First-principles data

AgBS2 in I-42d (carriers: both) was studied in PBEsol, with HSE06's band energies, where its momentum relaxation time of holes equals 21 fs, its size of the Seebeck coefficient with 10¹⁸ holes per cm³, by that model equals 600 μV/K, its holes' density-of-states mass on HSE06's bands equals 3.33 mₑ and its ambipolar mobility equals 64 cm²/(V s).
Within PBEsol, with HSE06's band energies, K2Ge2O3 in R-3m (carriers: both) is found to have a momentum relaxation time of holes of 25 fs, a size of the Seebeck coefficient with 10¹⁸ holes per cm³, by that model of 290 μV/K, an acoustic phonons' share of the holes' resistance, to the nearest 5% of 0.00 %, a holes' density-of-states mass on HSE06's bands of 0.29 mₑ and an ambipolar mobility of 92 cm²/(V s).